Simulation summary

| Crystal | Case | Method | Work function [eV] |
|---|---|---|---|
| Pt₂CoZr | (100) surface slab, approximately 8 Å in thickness, {110}-oriented in the parent tetragonal frame, iron in place of the outermost cobalt | hybrid DFT (HSE06) | 4.32 |